According to SevenNet-l3i5 (machine-learned potential), HfN5Nb2VZr in Imm2 has a lowest optical-branch frequency at the BZ center (negative for an imaginary mode) of 55.70 cm^-1.

According to PET-MAD-S 1.6 (machine-learned potential), B3GaN2P2 in Amm2 has a lowest optical-branch frequency at the BZ center (negative for an imaginary mode) of 168.5 cm^-1.

At the DFT (r2SCAN) level, GaO4P in I-4 shows a lowest optical-branch frequency at the BZ center (negative for an imaginary mode) of 138.6 cm^-1.

According to MACE-MPA-0 (machine-learned potential), B2Al3As3Sb2 in R3m has a lowest optical-branch frequency at the BZ center (negative for an imaginary mode) of 44.45 cm^-1.

According to DFT (PBEsol), GeO7Sc2Si in Cm has a lowest optical-branch frequency at the BZ center (negative for an imaginary mode) of 110.7 cm^-1.

According to SevenNet-0 (machine-learned potential), LaInGa in P-6m2 has a lowest optical-branch frequency at the BZ center (negative for an imaginary mode) of -42.71 cm^-1.

According to PBE+D3(BJ), Bi2Cd in I4/mmm (lattice parameters set to Bi2Pd values) has a lowest optical-branch frequency at the BZ center (negative for an imaginary mode) of 46.98 cm^-1.

According to MACE-MPA-0 (machine-learned potential), In2MoO6Ti in P4/mmm has a lowest optical-branch frequency at the BZ center (negative for an imaginary mode) of -203.5 cm^-1.

At the PBE+D3 level, BaCl2 in P-62m (-1.5% uniaxial strain along [11-20]) shows a lowest optical-branch frequency at the BZ center (negative for an imaginary mode) of 37.36 cm^-1.

According to DFT (r2SCAN), wurtzite GaAs in P63mc has a lowest optical-branch frequency at the BZ center (negative for an imaginary mode) of 60.97 cm^-1.

According to GFN1-xTB (tight binding), Pb2SeTe in R-3m (under 1 GPa) has a lowest optical-branch frequency at the BZ center (negative for an imaginary mode) of -31.26 cm^-1.

According to MACE-MPA-0 (machine-learned potential), NbSn3S6Se2 in Cm has a lowest optical-branch frequency at the BZ center (negative for an imaginary mode) of 43.43 cm^-1.

According to rigid-ion Morse (force field), SnSiO4 in Cmmm (-0.5% biaxial strain in the (010) plane) has a lowest optical-branch frequency at the BZ center (negative for an imaginary mode) of -207.4 cm^-1.

According to PET-OMAD-S (machine-learned potential), YScAlN3 in P3m1 (-2.4% uniaxial strain along [1-100]) has a lowest optical-branch frequency at the BZ center (negative for an imaginary mode) of 136.2 cm^-1.

According to DFT (PBEsol), cubic perovskite CsCaF3 in Pm-3m has a lowest optical-branch frequency at the BZ center (negative for an imaginary mode) of 85.08 cm^-1, a mean clamped-ion dielectric constant of 2.409, an orientationally averaged refractive index in the long-wavelength limit of 1.552 and a birefringence Δn (ne − no) of 0.000.

According to DFT (PBEsol), HNb in I4/mmm ((001) in-plane biaxial strain of -0.75%) has a lowest optical-branch frequency at the BZ center (negative for an imaginary mode) of 341.5 cm^-1.

According to PET-OMat-S (machine-learned potential), a free-standing 2D crystal of PtSe2 (in-plane strain: -0.75%, biaxial) has a lowest optical-branch frequency at the BZ center (negative for an imaginary mode) of 169.7 cm^-1.

According to PET-OMat-S (machine-learned potential), MoNbS4 in Cmmm has a lowest optical-branch frequency at the BZ center (negative for an imaginary mode) of 42.24 cm^-1.

At the SevenNet-l3i5 (machine-learned potential) level, Na3NbO9Ta2 in P-3m1 shows a lowest optical-branch frequency at the BZ center (negative for an imaginary mode) of -107.5 cm^-1.

At the non-SCC DFTB (tight binding) level, wurtzite BN ((0001) in-plane biaxial strain of +1.2%) shows a lowest optical-branch frequency at the BZ center (negative for an imaginary mode) of 458.8 cm^-1.

According to WC, a free-standing 2D crystal of S2Ta (in-plane strain: +1.5%, biaxial) has a lowest optical-branch frequency at the BZ center (negative for an imaginary mode) of 216.7 cm^-1.

At the PET-MAD-S 1.6 (machine-learned potential) level, Br3Cl3Sc2 in Pm shows a lowest optical-branch frequency at the BZ center (negative for an imaginary mode) of 43.84 cm^-1.

At the PBE+D3(BJ) level, HfSSe in P3m1 (uniaxial [0001] strain of +4.5%, laterally clamped) shows a lowest optical-branch frequency at the BZ center (negative for an imaginary mode) of 105.0 cm^-1.

At the DFT (PBEsol) level, AlAsGaSb in R3m ([0001], [1-100] shear strain component = +4.5%) shows a lowest optical-branch frequency at the BZ center (negative for an imaginary mode) of 48.60 cm^-1.

According to SevenNet-0 (machine-learned potential), zinc-blende SiGe in F-43m (+1.5% biaxial strain in the (001) plane, other dimensions held) has a lowest optical-branch frequency at the BZ center (negative for an imaginary mode) of 324.5 cm^-1.

At the PET-MAD-S 1.6 (machine-learned potential) level, Cu3MgPdV3 in P4mm shows a lowest optical-branch frequency at the BZ center (negative for an imaginary mode) of 112.9 cm^-1.

At the DFT (PBEsol) level, WC-type CCr in P-6m2 ((0001) in-plane biaxial strain of -1%) shows a lowest optical-branch frequency at the BZ center (negative for an imaginary mode) of 591.4 cm^-1.

According to MACE-MPA-0 (machine-learned potential), HfO6SnSr2 in P4/m has a lowest optical-branch frequency at the BZ center (negative for an imaginary mode) of 50.93 cm^-1.

At the SevenNet-0 (machine-learned potential) level, a free-standing 2D crystal of BNO2 (uniaxial strain εyy = -1%, y in-plane and ⊥ shortest lattice vector) shows a lowest optical-branch frequency at the BZ center (negative for an imaginary mode) of -598.1 cm^-1.

At the DFT (PBE) level, ScCuS2 in P3m1 (at 1.5 GPa) shows a lowest optical-branch frequency at the BZ center (negative for an imaginary mode) of 101.7 cm^-1, a mean clamped-ion dielectric constant of 10.53 and an orientationally averaged refractive index in the long-wavelength limit of 3.245.

According to PBE+D3(BJ), 1T-Se2Sn (+0.5% uniaxial deformation along [11-20]) has a lowest optical-branch frequency at the BZ center (negative for an imaginary mode) of 123.4 cm^-1.

According to PBE+D3(BJ), Mo2SSe2Te in P3m1 (under 6 GPa) has a lowest optical-branch frequency at the BZ center (negative for an imaginary mode) of 46.87 cm^-1.